Computed values

* monoclinic CrMo2HfN4 in Pm, point defect Vac_Hf⁰ (site 2 of 2), supercell of 32 atoms: BEEF-vdW electronic density of states near the Fermi level (within about 0.4 eV) 0.401 states/eV per atom, near-EF spin polarization 4.72 %, net spin magnetisation per cell 0.385 μ_B, max. atomic spin moment ms 2.508 μ_B
* Zn3Au2Sc2, (100) surface slab, thickness t ≈ 9 Å (ordered-cell indices), Pt substitution at the outermost Au sites: HISS electronic density of states near the Fermi level (within about 0.2 eV) 0.361 states/eV per atom
* monoclinic Ga2InAsSb2 in Pm, point defect Ge_As (next to 4 Ga), 1 out of 4: PBEsol+D3(BJ) calculated energy gap between occupied and unoccupied states 0.000 eV
* (11-20)-oriented rhombohedral SnTi2N surface in R3m, 9.2 Å slab: LDA electronic density of states near the Fermi level (within about 0.2 eV) 0.646 states/eV per atom
* orthorhombic Ga2BaSi2 in Cmcm: PBEsol lowest optical phonon frequency at Γ (imaginary shown as negative) 64.33 cm^-1
* cubic CuSbTe in P2_13, point defect Cl_Te, 1 out of 8: PET-OMAD-S (machine-learned potential) substitution energy -0.25 eV
* trigonal GaInF6 in P-31c, point defect O_i⁰, supercell of 48 atoms: HSE06 calculated largest gap near EF 5.172 eV, calculated energy gap between occupied and unoccupied states 5.172 eV
* BiSb7S12 in Pm: TPSS (remark: doubtful: it includes the strain energy of another functional's geometry) formation energy per atom -0.30 eV/atom
* MgLaZn2In in I-4m2, (100) surface, 4.4 Å film: PBEsol work function φ 3.76 eV
* TiTaNiAu in P4mm, Co substituting for Ni, 1 in 8: r2SCAN electronic density of states near the Fermi level (within about 0.4 eV) 0.514 states/eV per atom
* monoclinic In2Ag2GeO6 in C2/m: AM05 calculated largest gap near EF 0.660 eV, calculated energy gap between occupied and unoccupied states 0.660 eV
* orthorhombic NiTaTe2 in Pmna, atomically thin sheet, 2-layer: r²SCAN+D3(BJ) cleaving energy 0.51 J/m^2
* tetragonal Sn2Fe2OsRuZr2 in P-42m: r²SCAN+rVV10 excess enthalpy over a mechanical mixture of P-43m ZrRuFeSn and P-43m ZrOsFeSn -1.647 meV/atom
* monoclinic Ni7PdGe2Si6 in Pm, point defect Ge_Ni⁰ (next to 2 Ni, 2 Pd and 6 Si), 32-atom supercell, elemental reference states: LDA (remark: doubtful: it includes the strain energy of another functional's geometry) formation enthalpy 2.83 eV
* orthorhombic AlIn3As2Sb2 in Pmm2, point defect Se_As (next to 4 In), 1 out of 8: r2SCAN (remark: doubtful) substitution energy 0.10 eV
* ScFe4Ga in F-43m, Cu substituting for Fe, 1 in 16: r2SCAN cell parameter a 6.918 angstrom, mean dopant–neighbour distance over the 6 closest atoms 2.484 angstrom, ΔV/V (per-atom volumes) -0.115 %